## PbSnO3 perovskite, R3c, relaxed at zero stress, pseudocubic axes a ≤ b ≤ c, monodomain, mechanically clamped response at 0 K
DFT (PBEsol) results
remark: not checked against measurements; the cell is polar, so this may be a frozen ferroelectric's response
large-signal permittivity along c over ±1 MV/cm: 52.3
ΔPc at 1 MV/cm (E ∥ c, stiffer sense): 4.10 μC cm⁻²
energy storage density at 1 MV/cm in the stiffer direction along the c axis: 1.99 J/cm³
electric polarisation induced by a 1 MV/cm field in the more polarisable sense of the c axis: 4.98 μC cm⁻²
stored energy density at 1 MV/cm along c (softer field polarity): 2.58 J/cm³

## rutile-type TiO2 with 1 P on the Ti sublattice and 1 N on the O sublattice per 8-formula-unit cell, most stable of the configurations considered, sp. gr. P1, a ≤ b (ideal rutile axes), single domain at 0 K, cell fixed at its stress-free shape and volume
DFT (LDA) results
remark: the same calculation in r2SCAN+rVV10 missed its lab check; the cell is polar, so this may be a frozen ferroelectric's response; undoped rutile TiO2 comes out much too soft
large-signal permittivity along b over ±1 MV/cm: 72.9
induced polarization ΔPb at 1 MV/cm (E ∥ b, polarity with the weaker response): 6.09 μC cm⁻²
Wst (1 MV/cm, E ∥ b, stiffer sense): 2.99 J/cm³
induced dipole moment per unit volume at 1 MV/cm along the dielectrically softer sense of b: 6.65 μC cm⁻²
ESD at 1 MV/cm along b (softer bias polarity): 3.36 J/cm³

## layered Ruddlesden-Popper perovskite Ba3Zr2O7, (001) film at +2% biaxial strain, space group Cmcm, the ideal Ruddlesden-Popper cell's axes a ≤ b, single domain at 0 K and fixed strain
DFT (PBEsol) results
remark: not checked against measurements
out-of-plane differential permittivity averaged over fields from −1 to +1 MV/cm: 22.8
out-of-plane ΔP at 1 MV/cm: 1.93 μC cm⁻²
out-of-plane Wst at 1 MV/cm: 0.96 J/cm³

## Ruddlesden-Popper Sr4Ti3O10, (001) film clamped to the lattice of SrRuO3, space group Cmce, the ideal Ruddlesden-Popper cell's axes a ≤ b, single domain at 0 K and fixed strain
DFT (LDA) results
remark: the same calculation in r2SCAN+rVV10 missed its lab check; functionals disagree on whether it's polar; its symmetry isn't settled
out-of-plane differential permittivity averaged over fields from −1 to +1 MV/cm: 34.2
out-of-plane ΔP at 1 MV/cm: 2.94 μC cm⁻²
out-of-plane Wst at 1 MV/cm: 1.47 J/cm³

## layered Ruddlesden-Popper perovskite Sr4Ti3O10, (001) film clamped to the lattice of SrVO3, space group Cmce, the ideal Ruddlesden-Popper cell's axes a ≤ b, single domain at 0 K and fixed strain
DFT (PBEsol) results
remark: the same calculation in r2SCAN+rVV10 missed its lab check
out-of-plane differential permittivity averaged over fields from −1 to +1 MV/cm: 53.5
out-of-plane ΔP at 1 MV/cm: 4.65 μC cm⁻²
out-of-plane Wst at 1 MV/cm: 2.30 J/cm³

## perovskite BaTiO3 with 2 Ca for Ba in 8 formula units, one quasi-random cell, stress-free, space group P4mm, pseudocubic axes a ≤ b ≤ c, single domain at 0 K and fixed strain
DFT (PBEsol) results
remark: the same calculation in r2SCAN+rVV10 missed its lab check; the perovskite cell's tilts and polarity may come from its cation order; the cell is polar, so this may be a frozen ferroelectric's response
large-signal permittivity along b over ±1 MV/cm: 180
induced polarisation along the b axis at 1 MV/cm: 15.81 μC cm⁻²
dielectric energy density at an applied field of 1 MV/cm in the b direction: 5.55 J/cm³

## TiO2 with a rutile-type crystal structure, (110) film clamped to the lattice of MoO2, space group Imma, the ideal rutile cell's axes a ≤ b, single domain at 0 K and fixed strain
r2SCAN+rVV10 with PBEsol's Born charges and ε∞ results
remark: this method missed its lab check; undoped rutile TiO2 comes out much too soft
out-of-plane differential permittivity averaged over fields from −1 to +1 MV/cm: 67.7
out-of-plane ΔP at 1 MV/cm: 5.90 μC cm⁻²
out-of-plane Wst at 1 MV/cm: 2.92 J/cm³

## Ruddlesden-Popper Sr5Ti4O13, (001) film at 0% biaxial strain, space group Ccce, the ideal Ruddlesden-Popper cell's axes a ≤ b, single domain at 0 K and fixed strain
r2SCAN+rVV10 with PBEsol's Born charges and ε∞ results
remark: this method missed its lab check; functionals disagree on whether it's polar
out-of-plane differential permittivity averaged over fields from −1 to +1 MV/cm: 48.2
out-of-plane ΔP at 1 MV/cm: 4.18 μC cm⁻²
out-of-plane Wst at 1 MV/cm: 2.09 J/cm³

## LaScO3 perovskite, pseudomorphic (001) layer, in-plane strain εxx = εyy = +3%, P21/m, pseudocubic axes b ≥ a, one domain, constant-strain conditions at 0 K
DFT (LDA) results
remark: not checked against measurements
out-of-plane differential permittivity averaged over fields from −1 to +1 MV/cm: 27.8
out-of-plane ΔP at 1 MV/cm: 2.37 μC cm⁻²
out-of-plane Wst at 1 MV/cm: 1.19 J/cm³

## Sr3Ti2O7 in the Ruddlesden-Popper structure with 2 substitutional Ca on the Sr sublattice per 2-formula-unit cell, lowest arrangement found, stress-free, space group Cc, the ideal Ruddlesden-Popper cell's axes a ≤ b, single domain at 0 K and fixed strain
r2SCAN+rVV10 with PBEsol's Born charges and ε∞ results
remark: this method missed its lab check; the cell is polar, so this may be a frozen ferroelectric's response
large-signal permittivity along b over ±1 MV/cm: 90.3
induced polarization ΔPb at 1 MV/cm (E ∥ b, polarity with the weaker response): 6.57 μC cm⁻²
Wst (1 MV/cm, E ∥ b, stiffer sense): 3.11 J/cm³
induced dipole moment per unit volume at 1 MV/cm along the dielectrically softer sense of b: 9.24 μC cm⁻²
ESD at 1 MV/cm along b (softer bias polarity): 4.97 J/cm³

## perovskite CaTiO3 with 1 Sc for Ti and 1 Nb for Ti in 8 formula units, lowest arrangement found, stress-free, space group P1, pseudocubic axes a ≤ b ≤ c, single domain at 0 K and fixed strain
DFT (LDA) results
remark: the same calculation in r2SCAN+rVV10 missed its lab check; the cell is polar, so this may be a frozen ferroelectric's response; r2SCAN+rVV10 overestimates undoped CaTiO3's permittivity
ΔD/(ε0 ΔE) along a between E = ±1 MV/cm: 123
field-induced polarization along a at 1 MV/cm (stiffer sense): 9.51 μC cm⁻²
Wst (1 MV/cm, E ∥ a, stiffer sense): 4.24 J/cm³
field-induced polarization along a at 1 MV/cm (softer sense): 12.05 μC cm⁻²
Wst (1 MV/cm, E ∥ a, softer sense): 4.59 J/cm³

## SrTiO3–CaZrO3 perovskite superlattice with (110) orientation, 1 and 1 cation planes in turn, stress-free, space group Ccc2, pseudocubic axes a ≤ b, single domain at 0 K and fixed strain
DFT (LDA) results
remark: the same calculation in r2SCAN+rVV10 missed its lab check; the cell is polar, so this may be a frozen ferroelectric's response; omits the quantum motion that keeps real SrTiO3 non-polar
out-of-plane dielectric constant between fields of ±1 MV/cm: 50.0
induced polarization perpendicular to the layers at E = 1 MV/cm: 4.34 μC cm⁻²
energy stored per unit volume at 1 MV/cm along the layer normal: 2.16 J/cm³